{"compound": "GaPSe3Te", "space_group": "P1", "method": "DFT (LDA)", "V/N [Å³/atom]": 26}
{"compound": "AgLi2NaS4Sr2", "space_group": "Cm", "method": "DFT-r2SCAN", "static dielectric constant": 10}
{"compound": "AgCu2PSe4", "space_group": "I-42m", "method": "DFT-HSE06", "CBM effective mass [m0]": 0.14}
{"compound": "AuHfPd2", "space_group": "I4/mmm", "method": "rVV10", "computed band gap [eV]": 0.0}
{"compound": "S6TaTiV", "space_group": "P3m1", "method": "HSE06+D3(BJ)", "electronic density of states near the Fermi level (within about 0.2 eV) [states/eV per atom]": 0.214, "spin polarisation in the vicinity of the Fermi level [%]": 22.24, "maximum site-projected spin moment [μB]": 1.136}
{"compound": "C2Hf3Si2V", "space_group": "P3m1", "method": "DFT (LDA)", "electronic density of states near the Fermi level (within about 0.2 eV) [states/eV per atom]": 0.535, "spin polarisation in the vicinity of the Fermi level [%]": -0.34, "maximum site-projected spin moment [μB]": 0.102}
{"compound": "AsLi2Na", "space_group": "R3m", "method": "DFT-PBEsol", "remark": "doubtful: two programs disagree under PBEsol", "lowest ω_opt(Γ) (< 0 if imaginary) [1/cm]": 117.3}
{"compound": "As2Ni2Zr", "space_group": "I4/mmm", "method": "DFT-PBEsol", "electronic density of states near the Fermi level (within about 0.2 eV) [states/eV per atom]": 0.524, "c11 [GPa]": 212.0, "c12 [GPa]": 124.4, "c13 [GPa]": 130.7, "c33 [GPa]": 177.9, "c44 [GPa]": -2.71}
{"compound": "MoS3SeTi", "space_group": "P3m1", "method": "rVV10", "electronic density of states near the Fermi level (within about 0.2 eV) [states/eV per atom]": 0.425}
{"compound": "Al2AuMg4Pd3", "space_group": "C2", "method": "WC", "remark": "doubtful: it includes the strain energy of another functional's geometry", "E_mix (ref. Mg2Pd2Al and Mg2Au2Al, both Immm) [meV/atom]": -7.221}
{"compound": "HfZr3Pt2N2", "space_group": "P3m1", "method": "DFT-PBEsol", "c33 [GPa]": 337.0, "c44 [GPa]": 82.93, "Poisson's ratio (Hill)": 0.365, "isotropic aggregate V_P [km s⁻¹]": 4.842, "polycrystalline shear wave velocity [km s⁻¹]": 2.232, "θ_D^el [K]": 301.6}
{"compound": "NiAlSn", "space_group": "F-43m", "method": "DFT-HSE06", "remark": "without LO-TO splitting", "highest Γ-point phonon frequency [1/cm]": 246}